Simulation summary

According to HSE06, Ca-Ge co-doped wurtzite GaN with 4.17% Ca and 4.17% Ge on the cation sites (zero pressure, one Ga44Ca2Ge2N48 SQS) (remark: not checked against measurements) has an open-circuit longitudinal sound velocity along the c axis of 7.98 km/s. At the LDA level, silicon-doped wurtzite Zn0.67Mg0.33O (4.17% of the cation sites) with 4.17% compensating cation vacancies (zero pressure, one Zn28Mg16Si2O48 SQS) (remark: not checked against measurements) shows an open-circuit longitudinal sound velocity along the c axis of 6.49 km/s. At the LDA level, wurtzite ZnO with 25% Ca on the cation sublattice ((0001) film, in-plane biaxial strain +2%, a single quasi-random Zn36Ca12O48 configuration) (remark: not checked against measurements) shows an open-circuit longitudinal sound velocity along the c axis of 5.87 km/s. At the HSE06 level, Be-Ge co-doped wurtzite GaN with 25% Be and 25% Ge on the cation sites (zero pressure, one Ga24Be12Ge12N48 SQS) (remark: not checked against measurements) shows an open-circuit longitudinal sound velocity along the c axis of 8.59 km/s. At the PBEsol level, Ca-Sn co-doped wurtzite GaN with 4.17% Ca and 4.17% Sn on the cation sites (zero pressure, one Ga44Ca2Sn2N48 SQS) (remark: not checked against measurements) shows an open-circuit longitudinal sound velocity along the c axis of 7.61 km/s. At the r2SCAN+rVV10 level, wurtzite Zn0.67Mg0.33O with In on 4.17% of the cation sites and compensating vacancies on 2.08% of the cation sites (stress-free, one quasi-random Zn29Mg16In2O48 cell) (remark: not checked against measurements) shows an open-circuit longitudinal sound velocity along the c axis of 6.39 km/s. At the r2SCAN level, Mg-Hf co-doped wurtzite GaN with 16.7% Mg and 16.7% Hf on the cation sites ((0001) film, in-plane biaxial strain 0%, a single quasi-random Ga32Mg8Hf8N48 configuration) (remark: not checked against measurements) shows an open-circuit longitudinal sound velocity along the c axis of 6.55 km/s. According to r2SCAN+rVV10, wurtzite ZnS with 41.7% Mg on the cation sublattice (zero pressure, one Zn28Mg20S48 SQS) (remark: not checked against measurements) has an open-circuit longitudinal sound velocity along the c axis of 6.21 km/s. At the HSE06 level, germanium-doped wurtzite Zn0.67Mg0.33O (4.17% of the cation sites) with 4.17% compensating cation vacancies (zero pressure, one Zn28Mg16Ge2O48 SQS) (remark: not checked against measurements) shows an open-circuit longitudinal sound velocity along the c axis of 6.37 km/s.